MgNi2Ga (P4/mmm) (on the lattice of MgPt2Ga) was studied in r2SCAN, where its softest optical mode frequency at q = 0 (negative if unstable) equals 58.05 cm^-1. Within rVV10, BaO (P6$_{3}$mc, hexagonal) (same cell size and shape as PbO) is found to have a softest optical mode frequency at q = 0 (negative if unstable) of 31.68 cm^-1. Within PBEsol, Al$_{2}$BP$_{2}$As (I$\bar{4}$m2, tetragonal) is found to have a softest optical mode frequency at q = 0 (negative if unstable) of 91.73 cm^-1. ordered Ga$_{0.5}$Al$_{0.5}$P$_{0.5}$Sb$_{0.5}$ (R3m, rhombohedral) was studied in PET-MAD-S 1.6 (machine-learned potential), where its softest optical mode frequency at q = 0 (negative if unstable) equals 74.18 cm^-1, its orientation-averaged phonon thermal conductivity at 300 K equals 29.47 W m⁻¹ K⁻¹, its phonon thermal conductivity perpendicular to the c-axis at 300 K equals 32.71 W m⁻¹ K⁻¹, its κ$_{L}$,c(300 K) equals 22.99 W m⁻¹ K⁻¹ and its average κ$_{L}$ at 300 K (isotopically pure) equals 30.08 W m⁻¹ K⁻¹. Ba$_{2}$Cd$_{2}$Au$_{4}$ZnCu (C222, orthorhombic) was studied in PBEsol, where its softest optical mode frequency at q = 0 (negative if unstable) equals 15.93 cm^-1. Within r2SCAN, PbCd2Se3 (Imm2) is found to have a softest optical mode frequency at q = 0 (negative if unstable) of 22.12 cm^-1, a direction-averaged optical dielectric constant of 6.650 and a n$_{avg}$ (long-wavelength limit, mean over directions) of 2.579. Within MACE-MPA-0 (machine-learned potential), MgZr$_{2}$C (R3m, rhombohedral) is found to have a softest optical mode frequency at q = 0 (negative if unstable) of 73.94 cm^-1. Within PBEsol, ordered In$_{0.4}$Ga$_{0.6}$As (I$\bar{4}$m2, tetragonal) is found to have a softest optical mode frequency at q = 0 (negative if unstable) of 42.84 cm^-1. Ti2Pt2Au2InAl (P-4m2) was studied in PBEsol, where its softest optical mode frequency at q = 0 (negative if unstable) equals 35.28 cm^-1. ZrSnSe$_{2}$Te$_{2}$ (P3m1, trigonal) was studied in rVV10, where its softest optical mode frequency at q = 0 (negative if unstable) equals 19.96 cm^-1. Within PET-OMAD-S+D3(BJ) (machine-learned potential), CsMg$_{2}$Hg$_{2}$As$_{3}$ (Pmmm, orthorhombic) is found to have a softest optical mode frequency at q = 0 (negative if unstable) of 28.95 cm^-1. Within PBEsol, ZrIrP (P$\bar{6}$2m, hexagonal) is found to have a softest optical mode frequency at q = 0 (negative if unstable) of 66.47 cm^-1.